non-crystalline Al$_2$O$_3$ with 7.2 surface OH groups per square nanometer, reaction O-H* + MoO2Cl2 → O-MoO2Cl* + HCl at a full inhibitor layer of methanethiol (bound by MeSH + OH* → CH3S* + H2O; 4.5 per nm²), less one molecule per cell,, slab cell with a surface area of 1.11 nm²; r2SCAN+rVV10 (remark: not checked against measurements; one patch of a glass that a learned potential made; the slab has a lower form); ΔE$_{rxn}$ (separated reactants → adsorbed products) -0.85 eV
Ru(0001) with 4.0 Br per nm² on its terrace, etch step *RuBr + *Br → RuBr2(g) (the Ru is an adatom, and takes Br from the terrace), 1.01 nm² cell; r2SCAN+rVV10 (remark: not checked against measurements); ΔE$_{rxn}$ (to adsorbed products) 0.07 eV; ΔE$_{rxn}$ with the product adsorbed in its lowest-energy form found -0.06 eV
vitreous Na$_2$Si$_2$O$_5$, reaction Si-O + H2O → Si-OH + H-O of one molecule with one Si-O bond, arithmetic mean across 3 typical bonds; r2SCAN on r2SCAN+rVV10 geometries (remark: the same calculation in r2SCAN+rVV10 missed its lab check on reaction energies; a learned potential made the glass; the search is unsure in glasses with a metal; at some sites the attacked bond doesn't fully break; at some sites it includes a lasting rearrangement of the glass); ΔE$_r$ with respect to the isolated gas molecule and the empty glass host (exothermic if < 0) 0.19 eV
*Ti(CH$_3$)Cl$_3$ → *Ti(CH$_2$)Cl$_3$ + *H on the N/Ti-terminated TiN(100) facet; rev-vdW-DF2 (remark: this method puts whole depositions too far uphill); energy change of the surface reaction, each species adsorbed on its own 1.05 eV
non-crystalline SiO$_2$ with 4.1 surface OH per nm², reaction O-H* + (O)2GaEt* → (O)3Ga* + C2H6 (later ligand exchange; following O-H* + GaEt3 → O-GaEt2* + C2H6 and then O-H* + O-GaEt2* → (O)2GaEt* + C2H6; the grafted Ga is bonded to two O of the surface), lateral cell area of 1.45 nm²; ωB97M-V//r2SCAN+rVV10 (remark: not checked against measurements; may be largely strain; one patch of a glass that a learned potential made); reaction energy ΔE$_r$ to the isolated products 1.06 eV; reaction energy with products still adsorbed 0.70 eV; energy cost of desorbing the gaseous product from the surface 0.36 eV
CCC(ads) → C2(ads) + C(ads) on Mo(110); rev-vdW-DF2 (remark: not checked against measurements); energy change of the surface reaction, each species adsorbed on its own -0.78 eV
amorphous Si3N4 with 4.3 NH2 and 4.3 NH per nm², etch step (*N)3SiF + H2O(g) → (*N)2SiF(OH) + *NH (H2O breaking the Si-N back bond), site with one Si atom initially bonded to one F (1.59 Å) and three N (1.73, 1.76, 1.78 Å), 1.16 nm² surface cell; rev-vdW-DF2//r2SCAN+rVV10 (remark: not checked against measurements; its edge-sharing tetrahedra may be unusually reactive; one patch of a glass that a learned potential made; one site of one small amorphous model; the surface is metastable, as it has a lower form); energy of the product relative to the separated reactants -1.45 eV
*CHOH → *HCO + *H on the Al/Ni-terminated NiAl(110) facet; RPBE//rev-vdW-DF2 (remark: not checked against measurements); energy change of the surface reaction, each species adsorbed on its own -0.60 eV
Ta(CO)$_4$* dissociation to Ta(CO)$_3$* + CO* on Al$_3$Ta(110)-Al; RPBE//rev-vdW-DF2 (remark: this method puts whole depositions too far uphill); energy change of the surface reaction, each species adsorbed on its own -0.08 eV
decomposition of surface-bound SiH$_3$SiHSiH$_3$ to SiH$_3$SiH* and SiH$_3$* on Ru/Si-terminated CsCl-type RuSi (110); RPBE//rev-vdW-DF2 (remark: not checked against measurements; a bond is so stretched that an adsorbate may be little more than its pieces); energy change of the surface reaction, each species adsorbed on its own -0.14 eV
reaction Rh(Me-amd)(CO)2* + O* → Rh(CO)2* + CH3NC(CH3)(O)NCH3* on Rh(111), Me-amd: N,N'-dimethylacetamidinate; r2SCAN+rVV10//rev-vdW-DF2 (remark: this method puts whole depositions too far uphill; the slab's lower magnetic state isn't used); energy change of the surface reaction, each species adsorbed on its own 0.86 eV
Ti(C$_2$H$_5$)I$_3$* -> Ti(C$_2$H$_4$)I$_3$* + H* on γ-TiAl(110) with Al termination; rev-vdW-DF2 (remark: this method puts whole depositions too far uphill); energy change of the surface reaction, each species adsorbed on its own 0.05 eV
bare W(110) surface, reaction [C5H4N]* + HfI4 → I* + [C5H4N]HfI3* at a full inhibitor layer of pyridine (bound by pyridine → C5H4N* + ½ H2; 4.7 per nm²), less one molecule per cell,, slab cell with a surface area of 1.48 nm²; r2SCAN+rVV10 (remark: not checked against measurements); ΔE$_{rxn}$ (separated reactants → adsorbed products) -1.92 eV
the reaction CH3CH2CH2CH2* → CH3CH2CH2CH* + H* on Al-terminated θ-CuAl2(001); RPBE//rev-vdW-DF2 (remark: not checked against measurements); energy change of the surface reaction, each species adsorbed on its own 0.10 eV
Ir(111) clean surface, reaction AlHMe2 → AlMe2* + H* (dissociative adsorption), lateral cell area of 1.02 nm²; r2SCAN+rVV10 (remark: not checked against measurements); reaction energy relative to the separated reactants, product at the best site found -3.62 eV
the reaction Mo(HN(CH3)2)(N(CH3)2)N* → Mo(N(CH3)2)N* + HN(CH3)2* on Mo/N-terminated β-Mo2N(001); rev-vdW-DF2 (remark: this method puts whole depositions too far uphill); energy change of the surface reaction, each species adsorbed on its own -0.12 eV